DFT results

m-hafnium oxide, Ca-H pair (Ca_Hf–H_i), charge 0, spin 1/2, about C1 symmetry, nucleus: H with 1 O at 0.99 Å, 1 Ca at 2.18 Å and 1 Hf at 2.43 Å, part of the defect, 2.99 Å from the atom with the most spin by PBEsol on HSE06 geometries (remark: this charge is never the stable one) → isotropic ¹H HFCC a_iso -0.63 MHz, axial component b of the ¹H hyperfine tensor (with A∥ = a + 2b) 1.63 MHz, spin-up minus spin-down electron count in the atom's Voronoi cell 0.000 electrons